Compound; Space group; Case; Functional; Result
YFeSi2; C2/m; -; HSE; "density of states within about 0.4 eV of the Fermi level 0.521 states/eV per atom; highest zone-centre vibration of the computed cell 415.9 cm⁻¹"
Mo3Rh5; Amm2; -; r²SCAN; density of states within about 0.4 eV of the Fermi level 0.756 states/eV per atom
Ta6CN5; P-6m2; -; r²SCAN; density of states within about 0.4 eV of the Fermi level 0.253 states/eV per atom
Sr2AgAu3Al6; P-6m2; -; GGA-PBEsol; "density of states within about 0.4 eV of the Fermi level 0.327 states/eV per atom; shear modulus (Hill average) 46.12 GPa; Young's modulus (Hill average) 117.2 GPa; highest zone-centre vibration of the computed cell 369.6 cm⁻¹; energy of mixing from SrAg2Al3 and SrAu2Al3 in the P6/mmm structure -1.08 meV/atom; Poisson's ratio (Hill average) 0.270"
Ca6AgAuAl4; I4/mmm; -; GGA-PBEsol; density of states within about 0.4 eV of the Fermi level 0.542 states/eV per atom
LaCuO3; R-3c; -; DFT-LDA; density of states within about 0.4 eV of the Fermi level 0.250 states/eV per atom
GeSi5C5Sn; P3m1; at 5 GPa; GFN1-xTB (tight binding); density of states within about 0.4 eV of the Fermi level 0.083 states/eV per atom
Co2PdPt; P4/mmm; -; PBEsol+SOC; "density of states within about 0.4 eV of the Fermi level 1.263 states/eV per atom; largest spin moment on one atom 1.882 μB; largest orbital moment on one atom, in size 0.111 μB"
CuAgAl10; C2/m; -; GGA-PBEsol; "density of states within about 0.4 eV of the Fermi level 0.388 states/eV per atom; highest zone-centre vibration of the computed cell 324.2 cm⁻¹; energy of mixing from AgAl5 and CuAl5 in the P-3m1 structure 6.294 meV/atom"
PtSiGe; Pmn2_1; -; DFT-LDA; "density of states within about 0.4 eV of the Fermi level 0.353 states/eV per atom; energy of mixing from PtGe2 and PtSi2 in the Pnnm structure -2.968 meV/atom"
Ag4Ni; C2/m; -; GGA-PBEsol; "density of states within about 0.4 eV of the Fermi level 0.624 states/eV per atom; highest zone-centre vibration of the computed cell 235.8 cm⁻¹"
CsCl-type AuMg; -; -; PBEsol+D3(BJ); density of states within about 0.4 eV of the Fermi level 0.265 states/eV per atom